DFT results

Q: What does r2SCAN ΔSCF on r2SCAN+rVV10 geometries give for a Cl atom (bonded to Hf, and to Si of the surface; one of 3 alike) of intact adsorbed HfCl4 on bare β-Si3N4(0001) (coverage 0.67 per nm²) (remark: not checked against measurements; the surface is metastable, as it has a lower form; partly dissociated, with a bond stretched by over 18%)?
A: The core-level Cl 2p3/2 binding-energy shift (relative to Cl bonded to Hf in gaseous HfCl4) is -0.79 eV, the initial-state part of the Cl 2p3/2 shift (relative to Cl bonded to Hf in gaseous HfCl4) is 0.40 eV and the final-state (screening) part of the Cl 2p3/2 shift (relative to Cl bonded to Hf in gaseous HfCl4) is -1.19 eV.